Computed values

* (110) face of molybdenum with a half monolayer of atomic oxygen adsorbed in threefold hollow positions (2×1 periodicity), MoO2Cl2 adsorbed on a full inhibitor layer of butanethiol (bound by BuSH → C4H9S* + ½ H2; 5.0 per nm²), less one molecule per cell,, 1.82 nm² cell: r2SCAN+rVV10 (remark: the reference layer relaxed to a lower form) closest approach of the molecule's Mo to any inhibitor H atom 3.02 Å, precursor Mo height relative to the top of the undisturbed layer (highest heavy atom) 0.5 Å, net molecular charge in the adsorbed state (Bader partitioning) -0.36 e